Calculated properties

When Zr on In's site next to interstitial O in bixbyite In2O3 (space group Ia-3) (charge -1, C1 symmetry, local vibrational mode: the 5th highest of 5, mostly of atoms other than the defect's O) is calculated with r2SCAN (remark: may lie within the host's longitudinal optical band), the fraction of the mode's kinetic energy on one O atom 2.58 Å from the defect O atom is 0.18, the fraction of the mode's kinetic energy on one O atom 2.64 Å from the defect O atom is 0.13, the fraction of the mode's kinetic energy on one O atom 2.66 Å from the defect O atom is 0.06 and the fraction of the mode's kinetic energy localized on the defect's O atom is 0.03.
We ran r2SCAN on interstitial H next to interstitial H in rhombohedral LaAlO3 (space group R-3c) (charge 0, Ci symmetry, local vibrational mode: the 2nd highest of 5, a hindered rotation of H2, far from harmonic) and found that its E_kin(atom)/E_kin(mode) for the other of the two H atoms in the defect is 0.51, its fraction of the mode's kinetic energy on one of the two H atoms of the defect is 0.49 and its polar angle θ of the displacement relative to c (other H of the two in the defect) is 54 °.
We ran r2SCAN on a phosphorus–phosphorus defect pair (P_In–P_In) in cubic indium phosphide (space group F-43m) (charge -2, C1 symmetry, local vibrational mode: the 6th highest of 10 found about its light atoms, mostly of atoms other than the defect's P and P, in a phonon gap) (remark: further local modes may be missing) and found that its fractional contribution to the mode kinetic energy from one P neighbor 2.23 Å from the defect's P is 0.31, its fraction of the mode's kinetic energy on a nearby P atom is 0.23, its fractional contribution to the mode kinetic energy from one P neighbor 2.22 Å from the defect's P is 0.08 and its fractional contribution to the mode kinetic energy from one P neighbor 2.25 Å from the defect's P is 0.05.
When nitrogen in an interstitial position in ZB gallium arsenide (charge -1, Cs symmetry, local vibrational mode: the 2nd highest of 3) is calculated with r2SCAN, the fraction of the mode's kinetic energy localized on the defect's N atom is 0.88, the fraction of the mode's kinetic energy on one As atom 1.84 Å from the defect N atom is 0.07, the kinetic energy fraction of the mode localized on a Ga neighbor at 1.90 Å from the defect N is 0.04 and the angle of the mode eigenvector to a ⟨111⟩ axis at the defect's nitrogen atom is 27 °.
When In on Ga's site next to interstitial Be in wurtzite GaN (space group P63mc) (charge +2, Cs symmetry, local vibrational mode: the 3rd highest of 5, in a phonon gap) is calculated with r2SCAN, the fraction of the mode's kinetic energy localized on the defect's Be atom is 0.45, the fraction of the mode's kinetic energy on one N atom 1.63 Å from the defect Be atom is 0.12, the fraction of the mode's kinetic energy on one N atom 1.68 Å from the defect Be atom is 0.09, the fraction of the mode's kinetic energy on one N atom 1.67 Å from the defect Be atom is 0.08, the kinetic energy fraction of the mode localized on a Ga neighbor at 2.24 Å from the defect Be is 0.04 and the mode KE fraction on one Ga at 2.28 Å from defect Be (higher of 2 values) is 0.04.
When a carbon–yttrium defect pair (C_O–Y_Zr) in monoclinic zirconia (charge -1, at a 4-fold site of O, C1 symmetry, local vibrational mode: the only one, an asymmetric Zr-C-Zr stretch) is calculated with r2SCAN (remark: may lie within the host's longitudinal optical band), the fraction of the mode's kinetic energy localized on the defect's C atom is 0.74 and the kinetic energy fraction of the mode localized on a Zr neighbor at 2.09 Å from the defect C is 0.03.
We ran r2SCAN on C on As's site next to Te on As's site in zinc-blende AlAs (space group F-43m) (charge 0, Cs symmetry, local vibrational mode: the 12th highest of 13 found about its light atoms, mostly of atoms other than the defect's C, in a phonon gap) (remark: further local modes may be missing) and found that its fraction of the mode's kinetic energy on one Al atom 2.00 Å from the defect C atom is 0.16, its KE(Al)/KE(mode) for Al at 2.03 Å from defect C (maximum over 3 such atoms) is 0.14, its mode kinetic energy fraction on Al at 2.03 Å from the defect C atom (2nd highest value among 3 such neighbors) is 0.13, its fraction of the mode's kinetic energy localized on the defect's C atom is 0.10 and its fractional contribution to the mode's kinetic energy from the 3rd largest contributor of 3 aluminum atoms 2.03 Å from the defect's carbon is 0.09.
We ran r2SCAN on Cl on C's site next to Si on C's site in 4H-SiC (space group P63mc) (4H polytype, charge +2, Cs symmetry, local vibrational mode: the highest of 2, in a phonon gap) and found that its fraction of the mode's kinetic energy localized on the defect's Si atom is 0.46, its fractional contribution to the mode kinetic energy from one Si neighbor 2.12 Å from the defect's Si is 0.14, its fractional contribution to the mode's kinetic energy from one Si neighbor 2.14 Å from the defect Si (top contributor of 2 such neighbors) is 0.10, its E_kin(atom)/E_kin(mode) for Si at 2.14 Å from the defect Si (smaller ratio of 2 such atoms) is 0.05, its fractional contribution to the mode kinetic energy from one Si neighbor 2.16 Å from the defect's Si is 0.04 and its angle between the c axis and the displacement of the defect Si atom is 64 °.
We ran r2SCAN on a carbon–zinc defect pair (C_O–Zn_Al) in alpha-alumina (charge +1, C1 symmetry, local vibrational mode: the only one) (remark: may lie within the host's longitudinal optical band) and found that its fraction of the mode's kinetic energy localized on the defect's C atom is 0.52, its fraction of the mode's kinetic energy on a nearby O atom is 0.12, its fraction of the mode's kinetic energy on one O atom 1.55 Å from the defect C atom is 0.08, its fraction of the mode's kinetic energy on one O atom 1.57 Å from the defect C atom is 0.07, its fraction of the mode's kinetic energy on one Al atom 2.01 Å from the defect C atom is 0.06 and its angle between the c axis and the displacement of the defect C atom is 20 °.
When Ti on Hf's site next to interstitial H in HfO2 (space group Pca21) (charge -2, C1 symmetry, local vibrational mode: the 2nd highest of 3) is calculated with r2SCAN, the fraction of the mode's kinetic energy localized on the defect's H atom is 0.97.
When a nitrogen–vacancy defect pair (N_O–Vac_O) in bixbyite yttrium oxide (charge +1, C1 symmetry, local vibrational mode: the only one, mainly a stretch of Y-N) is calculated with r2SCAN, the fraction of the mode's kinetic energy localized on the defect's N atom is 0.74, the kinetic energy fraction of the mode localized on an Y neighbor at 2.17 Å from the defect N is 0.03 and the angle of the mode eigenvector to a ⟨111⟩ axis at the defect's nitrogen atom is 27 °.